According to r2SCAN ΔSCF, a Ga atom (with a share of the trapped electrons; neighbours O at 1.81, 1.85 and 1.93 Å; nearest metal In at 2.67 Å; 1.91 Å from the defect) at an O vacancy (charge 0; the missing O was bonded to 3 In and 1 Ga; nearest metals In at 1.8 Å, Ga at 1.9 Å, In at 2.6 Å, In at 3.4 Å and In at 3.6 Å) in amorphous In-Ga-Zn-O (In:Ga:Zn = 2:1:1) (remark: not checked against measurements; a learned potential made the glass) has a gallium 2p core-level binding energy minus its mean value in the film without defects of -0.57 eV. According to transition-state theory on ωB97M-V//r2SCAN+rVV10, the reaction [C5H7O2]* + Ru(EtCp)(NC4H4) → EtCp* + [C5H7O2]Ru(NC4H4) (Ru(EtCp)(NC4H4) = (ethylcyclopentadienyl)(pyrrolyl)ruthenium) at a full inhibitor layer of acetylacetone (enol) (bound by Hacac + NH2* → C5H7O2* + NH3; 3.4 per nm²) on amorphous Si3N4 film surface with NH2 and NH site densities of 4.3 and 4.3 nm⁻², respectively (supercell area 1.16 nm², p_gas = 10 Pa) (remark: not checked against measurements; from a constrained structure, not a true saddle; its edge-sharing tetrahedra may be unusually reactive; one patch of a glass that a learned potential made; the slab has a lower form; with estimated vibrations) has a base-10 logarithm of the unimolecular rate constant from the adsorbed state in s⁻¹ at 250 °C of -62.7. According to LAK on r2SCAN geometries, a Zn atom (bonded to 4 O; 3.83 Å from the defect) at an O vacancy holding one H (charge +1; as H on metal; the missing O was bonded to 1 Ga and 3 Zn; nearest metals Zn at 1.7 Å, Zn at 1.9 Å, Zn at 2.2 Å, Ga at 2.9 Å and Zn at 2.9 Å) in amorphous In-Ga-Zn-O (In:Ga:Zn = 1:3:6) (remark: such values missed their lab check; a learned potential made the glass) has a ⁶⁷Zn quadrupolar coupling constant C_Q of 36.2 MHz. According to r2SCAN, a single interstitial Be atom in a-Al2O3 (q = +2, ensemble mean over amorphous models, lowest-energy site in each) (remark: this method missed its lab check; a learned potential made the glass) has a minimum interatomic distance to Be of 1.55 Å. At the rev-vdW-DF2 level, the band of the Ge-H stretch of GeH bonded to three Ge (one mode per cell) at the reacting site after the step O-H* + MoO2Cl2 → O-MoO2Cl* + HCl on OH/H-terminated Ge(100)-(2×1) (one of each per dimer, all OH on the same side of the dimer row) (cell covering 1.3 square nanometres) (remark: the product may have lower forms) shows a mean bond distance of the stretching bonds of 1.549 Å. At the r2SCAN with semicore states level, an O atom (bonded to 3 Ga at 1.87 to 2.01 Å) in amorphous In-Ga-Zn-O (In:Ga:Zn = 3:1:2) (pristine, quenched model 3) (remark: such values missed their lab check; a learned potential made the glass) shows a NQCC C_Q for ¹⁷O of 5.08 MHz. At the transition-state theory on r2SCAN+rVV10 level, the reaction [C2H5S]* + HfCp(NMe2)3 → NMe2* + [C2H5S]Hf(C5H5)(NMe2)2 (HfCp(NMe2)3 = (cyclopentadienyl)tris(dimethylamido)hafnium) at a full inhibitor layer of diethyl sulfide (bound by Et2S → C2H5S* + C2H5*; 2.5 per nm²) on pristine Ru(0001) (supercell area 1.57 nm², p_gas = 10 Pa) (remark: not checked against measurements; with estimated vibrations) shows a base-10 logarithm of the Arrhenius A factor for reaction from the adsorbed precursor state in s⁻¹ at 250 °C of 8.4 and a base-10 logarithm of the unimolecular rate constant from the adsorbed state in s⁻¹ at 250 °C of -18.9. At the PBEsol level, the band of the umbrella of SiH3 bonded to Sn (one mode per cell) at the reacting site after the step SiH4(g) → SiH3* + H* (at the two atoms of one dimer (bare Si and bare Sn)) on clean Si(001)-2×1 (2.4 nm² cell) (remark: not checked against measurements; the product may have lower forms; rough, from few k-points) shows a total in-plane IR intensity per cell (both components added) of 250 km/mol. According to transition-state theory on RPBE//r2SCAN+rVV10, the etch step *MoO + *F → MoOF(g) (the Mo is an adatom, and takes F from the terrace) on Mo(110) with 3.6×10¹⁴ F/cm² on its terrace (simulation cell with a 1.12 nm² cross-section parallel to the surface) (remark: not checked against measurements; the products lie above the transition state) has a log10 of the rate constant for crossing the barrier (in s⁻¹) at 25 °C of 9.3, a log10 of the rate constant for crossing the barrier (in s⁻¹) at 250 °C of 10.9 and a log10 of the rate constant for crossing the barrier (in s⁻¹) at 600 °C of 11.7. According to r2SCAN, an O atom (bonded to 2 Ga; 3.53 Å from the defect) at interstitial H (charge -1; as H on metal; nearest metals Ga at 1.6 Å, Ga at 2.5 Å, Zn at 2.8 Å, Zn at 2.9 Å and Zn at 3.4 Å) in amorphous In-Ga-Zn-O (In:Ga:Zn = 1:3:2) (remark: not checked against measurements; a learned potential made the glass; usually not the lowest form at this charge; includes a lasting rearrangement of the glass; without the cell's charged background, about 0.2 eV higher per unit of positive charge; with the core hole its sign may differ) has an O 1s binding energy shift in the initial-state approximation, relative to the O mean in the pristine film of -0.86 eV and an initial-state O 1s core-level binding energy shift relative to the same atom in the defect-free structure of -0.07 eV. According to LAK ΔSCF on r2SCAN geometries, a Zn atom (neighbours O at 1.96, 1.98, 1.99 and 2.01 Å; nearest metal Zn at 2.89 Å; 2.5 Å from the defect) at interstitial H (charge +1; as a hydroxyl; nearest metals Zn at 2.3 Å, Zn at 2.5 Å, Zn at 2.5 Å, In at 2.6 Å and Ga at 2.7 Å) in amorphous In-Ga-Zn oxide (In:Ga:Zn = 1:1:4) (remark: not checked against measurements; a learned potential made the glass; without the cell's charged background, about 0.2 eV higher per unit of positive charge) has a zinc 2p core-level binding energy minus its mean value in the film without defects of 0.37 eV. At the HSE06 level, wurtzite AlN doped with La (8.33% of all cation sites), with the dopants restricted to alternating c-planes (relaxed lattice, Al44La4N48 simulation cell) shows a basal-plane static dielectric constant at fixed strain of 9.37 and a static dielectric constant along c at fixed strain of 10.41.